DFT results

Q: What does r2SCAN+SOC give for ordered Mg<sub>0.5</sub>Cd<sub>0.5</sub>S [I4<sub>1</sub>/amd, #141]?
A: The spin splitting of the valence band is 0.00 meV, the spin-splitting parameter α of the valence band is 0.00 eV Å, the conduction-band spin splitting is 0.00 meV and the k-linear conduction-band spin-splitting coefficient is 0.00 eV Å.

Task: estimate the r2SCAN+rVV10 result for rhombohedral Rb3Bi3US8 [R-3m].
Answer: average Bader volume of Rb 28.2 Å^3, average Bader volume of Bi 22.2 Å^3, average Bader volume of U 19.8 Å^3 and average Bader volume of S 32.6 Å^3

Q: What does HSE06 give for barium yttrium bismuth oxide (Ba<sub>2</sub>YBiO<sub>6</sub>) [R-3, #148]?
A: The calculated minimum direct band gap is 3.80 eV, the calculated energy gap including spin-orbit interaction is 3.85 eV and the calculated smallest direct gap including spin–orbit coupling (SOC) is 3.85 eV.

Q: What does r2SCAN+U+rVV10 give for Tl2CoCl4 [P21/m]?
A: The calculated minimum direct band gap is 3.18 eV and the calculated energy gap including spin-orbit interaction is 3.12 eV.

Q: What does r2SCAN+SOC give for YCoAl2 [Cmmm]?
A: The Co orbital moment for magnetization along the c axis is 0.059 μ_B and the Co orbital moment for magnetization along [1 0.01 0] is 0.055 μ_B.

Q: What does r²SCAN give for Ag2InGeS4 [I-4]?
A: The modulus of the germanium nuclear quadrupole coupling e²Qq/h is 2.05 MHz, the max. NQR freq. (Ge) is 0.342 MHz, the sulfur electric field gradient (V<sub>zz</sub>) is 8.75 ×10²¹ V/m², the EFG asymmetry (S) is 0.93, the modulus of the sulfur nuclear quadrupole coupling e²Qq/h is 14.7 MHz and the max. NQR freq. (S) is 8.34 MHz.

Task: estimate the r2SCAN+rVV10 result for CoTe<sub>2</sub> (cobalt ditelluride) [P6<sub>3</sub>mc, #186].
Answer: Co 3d orbital occupancy per atom 8.0, Co 3d-band center vs. E<sub>F</sub> (occupied states) -1.59 eV, Te 5s orbital occupancy per atom 1.9, Te 5s-band center vs. E<sub>F</sub> (occupied states) -11.43 eV, Te 5p orbital occupancy per atom 4.2 and Te 5p-band center vs. E<sub>F</sub> (occupied states) -3.22 eV

Task: estimate the r2SCAN+rVV10 result for sodium neodymium promethium telluride (Na<sub>3</sub>NdPm<sub>2</sub>Te<sub>6</sub>) [C2/m, #12].
Answer: heat of formation -1.58 eV atom⁻¹

Q: What does r2SCAN+rVV10 shifted to the HSE06 gap give for strontium aluminum arsenide (Sr<sub>3</sub>Al<sub>2</sub>As<sub>4</sub>) [Pnnm, #58]?
A: The static refractive index n(0) is 2.85, the optical permittivity ε<sub>opt</sub> is 8.12, the optical constant n at 589 nm is 3.23, the optical birefringence (λ → ∞) is 0.084, the birefringence at 589 nm is 0.274 and the direct absorption onset at α = 1 μm⁻¹ is 1.66 eV.

Task: estimate the r²SCAN result for the Zr-Pt-In compound Zr<sub>2</sub>Pt<sub>2</sub>In [P4<sub>2</sub>/mnm, #136].
Answer: density of electronic states at ε<sub>F</sub> 0.53 per eV per atom

Task: estimate the r²SCAN result for the Ca-Hf-Ni compound CaHfNi<sub>10</sub> [Pmmm, #47].
Answer: average volume per atom 12.9 Å³ per atom

Q: What does r2SCAN+rVV10 give for cesium uranium telluride (CsUTe<sub>6</sub>) [Pnma, #62]?
A: The mean net atomic charge of Cs from Bader analysis is 0.79 e, the mean net atomic charge of U from Bader analysis is 1.66 e and the mean net atomic charge of Te from Bader analysis is -0.41 e.

Task: estimate the r²SCAN result for the Tm-Ni-Ga compound TmNiGa<sub>4</sub> [Cmcm, #63].
Answer: width of the hyperbolic region 0.00 eV and mean ε2 over 800–2500 nm (interband only, no Drude term) 43

Task: estimate the r2SCAN+rVV10 result for hydrodresserite (BaAl<sub>2</sub>(CO<sub>3</sub>)<sub>2</sub>(OH)<sub>4</sub>·3H<sub>2</sub>O).
Answer: B/G ratio 1.98, v<sub>l</sub> 5.24 km/s, shear wave velocity 2.88 km/s, mean sound speed 3.21 km/s, Debye temperature θ<sub>D</sub> 464 K and minimum lattice thermal conductivity 1.4 W/(m·K)

Task: estimate the r2SCAN+SOC result for In1 Li1 S1 Se1 [I2<sub>1</sub>2<sub>1</sub>2<sub>1</sub>, #24].
Answer: Δ<sub>SO</sub> 0.25 eV, spin splitting of the valence band 0.00 meV and conduction-band spin splitting 0.00 meV

Q: What does r²SCAN give for the Sr-Au-In-Al compound Sr<sub>2</sub>Au<sub>4</sub>InAl<sub>3</sub> [P-4m2, #115]?
A: The width of the hyperbolic region is 0.00 eV and the mean ε2 over 800–2500 nm (interband only, no Drude term) is 46.